Simulation summary

Formula; Case; Method; Remark; ¹⁷O C_Q [MHz]
InGaZnO4 in the amorphous state; O atom (bonded to 2 In and 2 Zn at 1.89 to 2.21 Å), quenched structure 3, no defects; LAK on r2SCAN geometries; "such values missed their lab check; a learned potential made the glass"; 2.24